Within DFT (PBEsol), Al5As4Sb (space group R3m) is found to have a lowest optical phonon frequency at Γ (imaginary shown as negative) of 42.61 cm^-1.
BiNaO6Zr2 (space group Imm2, no. 44) was studied in MACE-MPA-0 (machine-learned potential), where its lowest optical phonon frequency at Γ (imaginary shown as negative) equals -46.81 cm^-1.
Within PBEsol+D3(BJ), BFS (space group Amm2, no. 38) is found to have a lowest optical phonon frequency at Γ (imaginary shown as negative) of 90.67 cm^-1.
Within r2SCAN meta-GGA, ordered Si0.5Ge0.125Sn0.375 (space group Cm, no. 8) (-3% axial strain in the [100] direction) is found to have a lowest optical phonon frequency at Γ (imaginary shown as negative) of 60.86 cm^-1.
Within DFT (PBEsol), GaGeZn2Zr2 (space group P-6m2, no. 187) is found to have a lowest optical phonon frequency at Γ (imaginary shown as negative) of 72.29 cm^-1.
PScTa (space group P4/nmm, no. 129) was studied in MACE-MPA-0 (machine-learned potential), where its lowest optical phonon frequency at Γ (imaginary shown as negative) equals 113.8 cm^-1.
Within DFT (PBEsol), RbTaO3 (space group Cmmm) is found to have a lowest optical phonon frequency at Γ (imaginary shown as negative) of 52.87 cm^-1.
AsLa2S (space group P4/mmm, no. 123) was studied in SevenNet-0 (machine-learned potential), where its lowest optical phonon frequency at Γ (imaginary shown as negative) equals 61.84 cm^-1.
SbSeBr (space group P3m1) was studied in rev-vdW-DF2, where its lowest optical phonon frequency at Γ (imaginary shown as negative) equals 78.05 cm^-1, its lattice thermal conductivity at 300 K, averaged over x, y and z equals 2.142 W/m·K, its lattice thermal conductivity perpendicular to the c axis at 300 K equals 2.782 W/m·K and its average lattice thermal conductivity of the isotopically pure crystal at 300 K equals 2.153 W/m·K.
Within DFT (PBEsol), HgKPSr (space group F-43m, no. 216) is found to have a lowest optical phonon frequency at Γ (imaginary shown as negative) of 70.06 cm^-1 and a signed birefringence (n_ε − n_ω) of 0.000.
Within DFT (PBEsol), AgSc2Zn (space group Cmcm, no. 63) is found to have a lowest optical phonon frequency at Γ (imaginary shown as negative) of 28.88 cm^-1, an electron-phonon coupling constant λ of 0.443 and an average distance an electron travels between collisions at 300 K of 3.809 nm.
CaPRh (space group P-6m2, no. 187) was studied in PET-OMat-S (machine-learned potential), where its lowest optical phonon frequency at Γ (imaginary shown as negative) equals 146.3 cm^-1.